Computed values

| Formula | Space group | Theory | Result |
|---|---|---|---|
| AsBa2I | R-3m, #166 | DFT-r2SCAN | density 4.68 g/cm³; cohesive energy 3.81 eV/atom |
| AsH3/Ge(100) (Ge–Ge dimer site, strain ε = −1%) | - | PySCF (PBE0-D3) | binding energy of the intact molecule 0.785 eV; barrier to moving the hydrogen 0.433 eV; binding energy of the split molecule 2.39 eV; energy released on splitting 1.60 eV |